crystal	space group	case	theory	remark	result
o-HfO₂	Pca2₁	strontium-titanium pair (Sr(Hf)–Ti(Hf)), most stable configuration of each charge state	r2SCAN meta-GGA	the pair may not be bound; the supercell may bias an open shell's anisotropy; not checked against measurements	lowest eigenvalue of the elastic dipole tensor in charge state -4, with the Fermi level at the VBM (positive for lattice expansion) 17.7 eV; median eigenvalue of P_ij for q = -4 and E_F = E_v (positive = lattice expansion) 29.7 eV; largest elastic dipole eigenvalue at charge -4, Fermi energy at the valence-band maximum (positive if the lattice expands) 36.0 eV
4H-SiC	P6₃mc	magnesium-carbon pair (Mg(Si)–Cᵢ), most stable configuration of each charge state	r2SCAN meta-GGA	not checked against measurements	P_min (q = 0), lowest principal value of the elastic dipole tensor P_ij (P > 0 for expansion) 14.6 eV; P_2 (q = 0), elastic dipole tensor eigenvalue with P_1 ≤ P_2 ≤ P_3 (positive for expansion) 22.4 eV; largest eigenvalue of the defect force-dipole tensor at charge 0 (positive when the defect expands the lattice) 37.3 eV
ordered Hf₀.₅Zr₀.₅O₂	Pc	fluorine-yttrium pair (F(O)–Y(Hf)), ordered alloy, lowest-energy configuration for each charge state	HSE06 hybrid DFT	not checked against measurements	P_min (q = 0), lowest principal value of the elastic dipole tensor P_ij (P > 0 for expansion) 6.4 eV; P_2 (q = 0), elastic dipole tensor eigenvalue with P_1 ≤ P_2 ≤ P_3 (positive for expansion) 8.4 eV; largest eigenvalue of the defect force-dipole tensor at charge 0 (positive when the defect expands the lattice) 12.5 eV
zinc-blende GaAs	F-43m	As on Ga's site next to Cu on Ga's site, in its lowest form at each charge	r2SCAN meta-GGA	-	lowest eigenvalue of the elastic dipole tensor in charge state +1, with the Fermi level at the VBM (positive for lattice expansion) -4.4 eV; median eigenvalue of P_ij for q = +1 and E_F = E_v (positive = lattice expansion) 1.3 eV; largest elastic dipole eigenvalue at charge +1, Fermi energy at the valence-band maximum (positive if the lattice expands) 2.2 eV
theta-Al₂O₃	-	gallium-vacancy pair (Ga(Al)–v(O)), most stable configuration of each charge state	r2SCAN meta-GGA	the supercell may bias an open shell's anisotropy; not checked against measurements	lowest eigenvalue of the elastic dipole tensor in charge state -1, with the Fermi level at the VBM (positive for lattice expansion) -3.3 eV; median eigenvalue of P_ij for q = -1 and E_F = E_v (positive = lattice expansion) 5.7 eV; largest elastic dipole eigenvalue at charge -1, Fermi energy at the valence-band maximum (positive if the lattice expands) 7.9 eV
rhombohedral LaAlO₃	-	strontium-hydrogen pair (Sr(La)–Hᵢ), most stable configuration of each charge state	HSE06 hybrid DFT	rough, as the host's stress is far from linear; the pair may not be bound; not checked against measurements	lowest eigenvalue of the elastic dipole tensor in charge state -2, with the Fermi level at the VBM (positive for lattice expansion) -3.0 eV; median eigenvalue of P_ij for q = -2 and E_F = E_v (positive = lattice expansion) 13.5 eV; largest elastic dipole eigenvalue at charge -2, Fermi energy at the valence-band maximum (positive if the lattice expands) 16.6 eV
GaN	-	calcium-cadmium pair (Ca(Ga)–Cd(Ga)), most stable configuration of each charge state	DD-r2SCAN	not checked against measurements	lowest eigenvalue of the elastic dipole tensor in charge state -1, with the Fermi level at the VBM (positive for lattice expansion) 21.8 eV; median eigenvalue of P_ij for q = -1 and E_F = E_v (positive = lattice expansion) 27.0 eV; largest elastic dipole eigenvalue at charge -1, Fermi energy at the valence-band maximum (positive if the lattice expands) 27.3 eV
bixbyite Y₂O₃	-	manganese interstitial (Mnᵢ), at the global minimum of its migration energy profile	r2SCAN meta-GGA	depends on the cell's size; a rival form or path lies close; the supercell may bias an open shell's anisotropy; not checked against measurements	lowest eigenvalue of the elastic dipole tensor in charge state +3, with the Fermi level at the VBM (positive for lattice expansion) 7.5 eV; median eigenvalue of P_ij for q = +3 and E_F = E_v (positive = lattice expansion) 14.0 eV; largest elastic dipole eigenvalue at charge +3, Fermi energy at the valence-band maximum (positive if the lattice expands) 15.9 eV